orthorhombic germanium monosulfide (Pnma), Sn$_{\mathrm{Ge}}$ defect, substitution level 1/16; r2SCAN; calculated widest gap near the Fermi level 1.323 eV; calculated gap between filled and empty levels 1.323 eV; vs expt.: undoped GeS (Pnma): band gap 1.6 eV